First-principles data

| Formula | Space group | Functional | Remark | Energy of mixing from PtI2 and PtBr2 in the P21/c structure [meV/atom] |
|---|---|---|---|---|
| Pt<sub>4</sub>I<sub>3</sub>Br<sub>5</sub> | P1 | LC-ωPBE | doubtful: it includes the strain energy of another functional's geometry | 12.77 |